Li-Cu compound LiCu2 (Fd-3m) / r²SCAN / magnetization M: 0.00 μ_B/atom
GaCuTeS (Cc) / HSE06 / magnetization M: 0.00 μ_B/atom
sodium lithium phosphide (Na2LiP) (P6_3/mmc) / r2SCAN+rVV10 / magnetization M: 0.00 μ_B/atom
nickel vanadium oxide (Ni4V6O15) (C2/c) / r²SCAN / magnetization M: 0.00 μ_B/atom
SnIn5Sb3Te (P1) / r2SCAN+rVV10 / magnetization M: 0.00 μ_B/atom
Mn-Pd compound MnPd5 (P-62m) / r²SCAN (remark: the magnetic order is undecided) / magnetization M: 0.93 μ_B/atom
γ-eucryptite (LiAlSiO4) (Pc) / r²SCAN / magnetization M: 0.00 μ_B/atom
Zr-Zn-Al compound Zr2Zn2Al (I4/mmm) / r²SCAN / magnetization M: 0.00 μ_B/atom